Simulation summary

reduced-density amorphous InGaZnO₄ (ρ = 5.53 g cm⁻³), O atom (bonded to 2 Ga and 1 Zn at 1.87 to 1.94 Å), quenched, defect-free, sample ID 4 | LAK on r2SCAN geometries (remark: such values missed their lab check; a learned potential made the glass) | quadrupole coupling C_Q of ¹⁷O: 5.04 MHz